{"compound": "(001) facet of monoclinic ZrO2 hydroxylated to 7.5 bridging OH sites per nm²", "system": "band of the O-H stretch of hydrogen-bonded OH bonded to two Zr (one mode per cell) at the reacting site after the step O-H* + HfCl4 → O-HfCl3* + HCl, cell area 1.1 nm²", "method": "PBEsol", "remark": "the product may have lower forms", "average length of the stretching bonds [Å]": 1.021}
{"compound": "monoclinic (P21/c) ZrO2 with Ba on 3.12% of the cation sites and Mo on 3.12% of the cation sites", "system": "stress-free, one quasi-random Zr30BaMoO64 cell", "method": "PBEsol", "remark": "not checked against measurements", "min(apc, bpc, cpc) [Å]": 5.145, "intermediate pseudocubic lattice parameter [Å]": 5.234, "largest pseudocubic lattice parameter [Å]": 5.283}